First-principles data

(001)-oriented fluorinated monoclinic HfO2 with 7.6 bridging F per nm², then modified by 0.9 exchanges per nm² of O for 2 F, recoil ejection of HfF3 from the surface, HfF3 kicked as a unit along the outward surface normal, shared ligands included, bound by 4 Hf-O and 3 F-Hf bonds, Hf 2.30 Å below the topmost atom, 1.06 nm² supercell, T = 0 K by r²SCAN molecular dynamics (remark: not checked against measurements; may be off, as the trajectory didn't conserve energy well) -> estimated outward kinetic energy of the ejected HfF3O after a recoil of 23.94 eV 0.01 eV